Simulation summary

| crystal | symmetry | system | method | remark | result | observed |
|---|---|---|---|---|---|---|
| Rb2HgGeSe4 | I-42m | - | r2SCAN | - | formation energy -0.8 eV/atom | - |
| Heusler ZrRu₂Sn | - | (001)-plane biaxial strain: +1% | PBEsol | without LO-TO splitting | highest zone-center phonon 214 cm-1 | - |
| ordered AgBr₀.₅I₀.₅ | P4₂cm | - | HSE06+D3(BJ) | doubtful: it relaxed to a cell whose proportions differ from the given one's by over 8%; without LO-TO splitting | highest zone-center phonon 251 cm-1 | - |
| NiPt₅Fe₂ | I4/mmm | under biaxial strain of -3.6% in the (001) plane, other dimensions fixed | r2SCAN | - | lowest optical phonon at the zone centre (negative if imaginary) 69.40 cm⁻¹ | - |
| Ti5Mo | P-3m1 | - | r2SCAN | - | volume 17 Å³/atom | - |
| BaTeS₂ | P4mm | - | LDA | - | density of states within about 0.4 eV of the Fermi level 0.210 states/eV per atom | - |
| BeZn₃Te₄ | P4̄3m | - | r2SCAN | - | mean lattice thermal conductivity at 300 K 15.57 W/(m K); mean lattice thermal conductivity at 300 K with a single isotope of each element 16.57 W/(m K) | - |
| Hf₂N₂Se | P6₃/mmc | (0001)-plane biaxial strain: +1.5% | PET-OMat-S (machine-learned potential) | - | energy relative to the unstrained cell 7.427 meV/atom; mean in-plane stress, positive in tension 5.009 GPa | - |
| La4SbAs3 | Pm-3m | - | PET-OMAD-S (machine-learned potential) | - | volume 30 Å³/atom | - |
| IrNiCuAl | F-43m | - | HSE06 | - | density of states within about 0.2 eV of the Fermi level 0.313 states/eV per atom; mean Fermi velocity 6.434 10⁵ m/s; shear modulus (Hill average) 74.53 GPa; Young's modulus (Hill average) 199.9 GPa; elastic constant C11 256.3 GPa; elastic constant C12 186.1 GPa | - |
| NaBaNb2O6 | P4/mmm | - | LDA | - | volume 13 Å³/atom | - |
| ordered Ge₀.₅Sn₀.₅O₂ | P2/c | - | PET-OMAD-S (machine-learned potential) | - | bulk modulus 204 GPa | - |
| LaSc₂Al₃N₆ | P3m1 | - | r2SCAN | - | density of states within about 0.4 eV of the Fermi level 0.154 states/eV per atom | - |
| ordered In₀.₄Ga₀.₄Al₀.₂As₀.₈P₀.₂ | Cm | - | MACE-MPA-0+D3(BJ) (machine-learned potential) | - | formation energy -0.3 eV/atom | - |
| LaSnN | P4/nmm | - | HSE06 | - | calculated band gap 0.0 eV | - |
| chalcopyrite copper indium diselenide | I4̄2d | - | PBEsol | - | lowest optical phonon at the zone centre (negative if imaginary) 56.34 cm⁻¹; mean lattice thermal conductivity at 300 K 7.578 W/(m K); lattice thermal conductivity across the c axis at 300 K 7.583 W/(m K); mean lattice thermal conductivity at 300 K with a single isotope of each element 7.640 W/(m K) | thermal conductivity = 0.086 W/(cm K) (chalcopyrite), thermal conductivity = 0.09 W/(cm K) (chalcopyrite) |
| W₃VSe₄Te₄ | Pmm2 | - | rVV10 | - | formation energy -0.3 eV/atom | - |
| GaSb (gallium antimonide) | - | P = 1.5 GPa | r2SCAN | - | mean lattice thermal conductivity at 300 K 41.37 W/(m K); mean lattice thermal conductivity at 300 K with a single isotope of each element 42.64 W/(m K) | GaSb (zincblende, F-43m) at ambient pressure: thermal conductivity = 33 W/(m K) (298 K) |
| Pt2CuIn | I4/mmm | - | PET-OMat-S (machine-learned potential) | - | shear modulus (Hill average) 55.08 GPa; Young's modulus (Hill average) 148.9 GPa; elastic constant C11 223.1 GPa; elastic constant C12 139.8 GPa; elastic constant C13 139.1 GPa; elastic constant C33 226.1 GPa | - |
| LiTaIrAl | F4̄3m | P = 4 GPa | r2SCAN | - | volume 14 Å³/atom | - |
| BaLuIn₂ | P4/mmm | - | r2SCAN | - | density of states within about 0.2 eV of the Fermi level 0.653 states/eV per atom; mean Fermi velocity 5.056 10⁵ m/s | - |
| Cs2CaI3Cl | Immm | - | LDA | - | calculated band gap 3.8 eV | - |
| TaPd2 | Immm | +3.6% biaxial strain in the (001) plane, other dimensions held | r2SCAN | - | mean Fermi velocity 4.967 10⁵ m/s; energy relative to the unstrained cell 57.90 meV/atom; mean in-plane stress, positive in tension 15.14 GPa | - |
| Ag2ScBO4 | I-4 | - | LDA | doubtful | hole mass (harmonic mean over directions) 1.925 m_e | - |